First-principles data

compound; space group; system; method; remark; result
Bi_4 on Ru(0001) with 1 ML of H in fcc hollows; -; without surface reaction; r2SCAN+rVV10; this method missed its lab check; energy of the heaped or upright form relative to the flat-lying form 1.54 eV
gas-phase proton-transfer reaction TaBr5 + CH3CH2OH → Ta(CH3CH2O)Br4 + HBr; -; -; transition-state theory with Eckart tunneling on PBE0-D3(BJ)//ωB97X-D3(BJ); "the same calculation in ωB97M-V missed its lab check on rates; overstated, as the saddle lies below the reactants"; "log10(k∞/cm³ molecule⁻¹ s⁻¹) at 100 °C -13.2; log10(k∞/cm³ molecule⁻¹ s⁻¹) at 200 °C -13.5; log10(k∞/cm³ molecule⁻¹ s⁻¹) at 300 °C -13.7; log10(k∞/cm³ molecule⁻¹ s⁻¹) at 400 °C -13.8"
pristine Ti(0001) surface; -; reaction CoCp(CO)2 → Co(C5H5)(CO)* + CO* (dissociative adsorption), surface cell area 1.19 nm²; r2SCAN+rVV10; "not checked against measurements; r2SCAN+rVV10's magnetism here may be an artefact"; "reaction energy relative to the separated reactants -6.69 eV; best-site reaction energy, separated reactants to product (best of the sites found) -7.30 eV"
c-indium sesquioxide; -; Zn–vacancy defect pair (Zn_In–V_In), on In bonded to 6 O at 2.18 Å on average and In bonded to 6 O at 2.19 Å on average, magnetization 3 μB per cell at charge +1 and 2 μB per cell at charge 0; r2SCAN; "the same atoms are lower as another defect; the spin is unsure; from an extrapolated curve; such barriers missed their lab check, and real ones can be far lower"; Eb,n (classical, CC diagram, q = +1 before capture) 0.76 eV
CoCp(CO)2 adsorbed on W(110), with half a layer of O in threefold hollows (2×1); -; coverage 0.88 per nm², intact; r2SCAN+rVV10; "not checked against measurements; at best metastable, as a reacted form is lower in r2SCAN+rVV10"; adsorption energy (negative if bound) -2.05 eV
CuAu-I ordered In0.5Ga0.5As; -; C–Te defect pair (C_As–Te_As), ordered alloy, lowest-energy configuration for each charge state; DD-r2SCAN; not checked against measurements; "lowest principal elastic dipole moment at charge 0 (positive sign: defect expands the lattice) -7.1 eV; median of the three elastic dipole tensor eigenvalues for the defect with charge 0 (positive when the crystal tends to expand) -6.5 eV; P1 in the 0 charge state (elastic dipole principal values ordered P1 ≥ P2 ≥ P3, positive for dilatation of the crystal) -5.6 eV"
the reaction Al(N(CH3)2)3F* → Al(N(CH3)2)3* + F* on Al-terminated D023-ZrAl3(110); -; -; rev-vdW-DF2; this method missed its lab check; forward activation barrier from the adsorbed reactant 0.54 eV
hydroxylated α-Al2O3(0001), with 15.3 bridging OH per nm²; -; band of the antisymmetric Al-O stretch of O bonded to three Al (one mode per cell) at the reacting site after the step O-SiMe3* + Al2Me6 → O-Al2Me5* + SiMe4 (earlier: SiMe3(NMe2) binds at O-H and loses NMe2 as HNMe2), 1.4 nm² cell; r2SCAN+rVV10; "such values missed their lab check in r2SCAN+rVV10; the product may have lower forms"; harmonic vibrational wavenumber ν̃ 791 cm-1
Li/Ti co-substituted wurtzite GaN with cation-site fractions of 4.17% Li and 8.33% Ti; -; unstressed, one Ga42Ti4Li2N48 SQS, uniform polarity inversion across the flat-layer hexagonal state; LDA; "the same calculation in r2SCAN+rVV10 missed its lab check; real films switch at far lower fields"; "forward intrinsic coercive field (maximum-slope estimate from the switching path) 34.0 MV/cm; intrinsic coercive field from max. dE/dP along the path, backward switching 33.3 MV/cm"
reaction TaH(Cp)* → TaH* + (Cp)* on N-terminated ε-TaN(10-11); -; -; RPBE//rev-vdW-DF2; "a much lower path may exist; only an estimate, as no saddle converged"; forward activation barrier from the adsorbed reactant 2.35 eV
TiSi; Pnma; dissolved Sc, rich limits set by the pure elements or spontaneous vacancies, ignoring other compounds; PBEsol on r2SCAN geometries; the same calculation in r2SCAN missed its lab check; "equilibrium activation energy Q for diffusion via Ti vacancies in the Ti-rich limit, measured from its lowest-energy site 6.65 eV; equilibrium Ea for Ti-vacancy-assisted diffusion from the ground-state site, Si-rich 4.94 eV"
one F atom replacing one O atom in amorphous In-Ga oxide (In:Ga atomic ratio 1:2); -; -; HSE06 (relaxed in HSE06); "a learned potential made the glass; not checked against measurements; a lower hop is often missed; one hop doesn't show how mobile it is; the sites that gave a value needn't be typical"; σ(Ea) over sites, lowest single hop of F, q = +1 0.73 eV
zinc(II) oxide (ZnO); -; Ga–N defect pair (Ga_Zn–N_O), charge +1, spin 1/2, about Cs symmetry, nucleus: N with 1 Ga at 1.89 Å and 3 Zn at 1.99 to 2.15 Å, part of the defect and with the most spin; r2SCAN on HSE06 geometries; -; "¹⁴N NQCC 4.40 MHz; site spin magnetisation (Voronoi-cell integration) 0.606 electrons"
hydroxylated monoclinic HfO2 (-111) with terminal and bridging OH densities of 2.3 and 2.3 nm⁻² respectively; -; reaction OH* + N2H4 → NHNH2* + H2O (surface group's replacement), 1.31 nm² surface cell; r2SCAN+rVV10; not checked against measurements; "adsorption energy prior to reaction (negative values indicate binding) -1.78 eV; overall reaction energy ΔE (isolated reactants → isolated products) -0.23 eV; reaction energy from isolated reactants to adsorbed products (before desorption) -0.97 eV; ΔE for desorption of the volatile product 0.74 eV"
MoCp(CO)2(NO) adsorbed on Mo(110) precovered with 4.6 NH per nm²; -; 1.75 nm² cell; r2SCAN+rVV10//rev-vdW-DF2; "the same calculation in rev-vdW-DF2 missed its lab check on clean surfaces; an adsorbed state may be short-lived; it may split as it lands"; change in adsorption energy relative to the clean surface (positive = weaker binding) 0.76 eV
bilayer of boron phosphide on MoSSe (S-Mo-Se from the bottom) midway between AbA Ba and AbA Cb stacking; -; stacking listed bottom to top, anions in uppercase, layers strained to a common in-plane lattice constant; HSE06-D3(BJ) on r2SCAN+rVV10 geometries; "not checked against measurements; sensitive to the layer spacing, which this method didn't relax"; energy relative to AbA Ba stacking -4.52 meV per unit cell